Calculations on the reaction 5 MoCl4(g) + 32 SiHCl3(g) → Mo5Si3(s) + 29 SiCl4(g) + 16 H2(g) with ωB97M-V with measured sublimation enthalpies and rev-vdW-DF2's formation energy of the solid (remark: this method missed its lab check) yield a ΔH(298 K) of reaction of -21.30 eV.